{"formula": "Li2Al2GeO6", "sg": "C2/m", "xc": "DFT (PBEsol)", "reciprocal of the direction-averaged inverse hole effective mass [m_e]": 2.027}
{"formula": "WHfAg2O6", "sg": "R3", "xc": "r2SCAN meta-GGA", "formation energy per atom [eV atom⁻¹]": -2.11}
{"formula": "Y3RuSn3Ge2", "sg": "P-62m", "xc": "PET-MAD-S 1.6 (machine-learned potential)", "average volume per atom [Å3/atom]": 22.2}
{"formula": "AgSn", "sg": "P6/mmm", "xc": "DFT (PBEsol)", "average volume per atom [Å3/atom]": 23.1}
{"formula": "ZnPtHfMg", "sg": "P42/mmc", "case": "+3.6% biaxial strain in the (001) plane", "xc": "HSE06 hybrid DFT", "remark": "doubtful", "strain energy per atom [meV/atom]": 29.71}
{"formula": "NiCr3", "sg": "Pm-3n", "case": "+1% biaxial strain in the (001) plane", "xc": "AM05", "average volume per atom [Å3/atom]": 11.1}
{"formula": "CuMg4O5", "sg": "Immm", "xc": "PBEsol+DMFT", "maximum PM-phase persistent d-shell moment [μ_B]": 0.929, "largest instantaneous d-shell magnetic moment [μ_B]": 0.965}
{"formula": "Hg2ZnO3", "sg": "Cmc21", "xc": "SevenNet-l3i5 (machine-learned potential)", "remark": "without LO-TO splitting", "highest phonon wavenumber at q = 0 (without LO–TO splitting) [cm⁻¹]": 485}